* gas-phase dissociative ionization e⁻ + Mo(allyl)(CO)2 → Mo(CO)2 + allyl⁺ + 2 e⁻: B2GP-PLYP-D3(BJ)//ωB97X-D3(BJ) (remark: not checked against measurements; a ground state's spin is unsure) 0 K thermochemical limit for the reaction 11.10 eV
* the gas-phase dissociative ionization e⁻ + CrO2(OH) → CrO(OH)⁺ + O + 2 e⁻: r2SCAN-D4//ωB97X-D3(BJ) (remark: not checked against measurements; the double hybrid and the other functionals disagree) 0 K thermochemical limit for the reaction 13.98 eV
* Cl⁻ formation from gaseous RhClBr2 by electron-induced ion-pair dissociation, leaving RhBr2⁺: PBE0-D3(BJ)//ωB97X-D3(BJ) (remark: not checked against measurements; a ground state's spin is unsure) 0 K thermochemical limit for the reaction 8.16 eV
* gas-phase dissociative ionization e⁻ + ScH(vinyl)2 → Sc(vinyl)2 + H⁺ + 2 e⁻: PBE0-D3(BJ)//ωB97X-D3(BJ) (remark: not checked against measurements) 0 K thermochemical limit for the reaction 16.68 eV
* dissociative attachment process e + GeF2Br → F⁻ + GeFBr in the gas phase: CCSD(T)//ωB97X-D3(BJ) (remark: not checked against measurements) 0 K thermochemical limit for the reaction -0.22 eV
* EI fragmentation WO(OH) + e⁻ → [OH]⁺ + WO + 2e⁻ (gas phase): ωB97M-V//ωB97X-D3(BJ) (remark: not checked against measurements; a ground state's spin is unsure) 0 K thermochemical limit for the reaction 17.75 eV
* gas-phase dissociative electron attachment e⁻ + MgEt(NH2) → MgEt⁻ + NH2: r2SCAN-D4//ωB97X-D3(BJ) (remark: not checked against measurements) 0 K thermochemical limit for the reaction 2.58 eV
* gas-phase dissociative ionization e⁻ + Ru(MeCp) → Ru + MeCp⁺ + 2 e⁻: CCSD(T)//ωB97X-D3(BJ) (remark: not checked against measurements; some of this molecule's thresholds have a large triples correction; an atom's spin-orbit lowering may be too small; a ground state's spin is unsure) 0 K thermochemical limit for the reaction 11.48 eV
* Cl⁻ formation from gaseous IrF3Cl by electron-induced ion-pair dissociation, leaving IrF3⁺: B2GP-PLYP-D3(BJ)//ωB97X-D3(BJ) (remark: not checked against measurements; includes a large, rough spin-orbit shift; a ground state's spin is unsure) 0 K thermochemical limit for the reaction 10.12 eV
* electron-attachment-induced fragmentation of gaseous Ga(NH2) into NH2⁻ and a neutral gallium atom: CCSD(T)//ωB97X-D3(BJ) (remark: not checked against measurements) 0 K thermochemical limit for the reaction 2.97 eV
* the gas-phase dissociative ionization e⁻ + AlHBr → AlH⁺ + Br + 2 e⁻: CCSD(T)//ωB97X-D3(BJ) (remark: not checked against measurements) 0 K thermochemical limit for the reaction 11.19 eV
* dissociative attachment process e + PbOCl2 → O⁻ + PbCl2 in the gas phase: CCSD(T)//ωB97X-D3(BJ) (remark: not checked against measurements) 0 K thermochemical limit for the reaction -0.40 eV
* SiF⁺ + OH⁻ channel in the electron-impact ion-pair dissociation of gas-phase SiF(OH): ωB97M-V//ωB97X-D3(BJ) (remark: not checked against measurements) 0 K thermochemical limit for the reaction 11.02 eV
* the gas-phase dissociative ionization e⁻ + HfCl3Br → HfCl2Br⁺ + Cl + 2 e⁻: ωB97M-V//ωB97X-D3(BJ) (remark: not checked against measurements) 0 K thermochemical limit for the reaction 12.94 eV
* gas-phase dissociative ionization e⁻ + TiCpBr2 → TiBr2⁺ + Cp + 2 e⁻: r2SCAN-D4//ωB97X-D3(BJ) (remark: not checked against measurements) 0 K thermochemical limit for the reaction 11.83 eV
* the gas-phase dissociative electron attachment e⁻ + SiH2(tBu) → SiH2⁻ + tBu: ωB97M-V//ωB97X-D3(BJ) (remark: not checked against measurements) 0 K thermochemical limit for the reaction 1.25 eV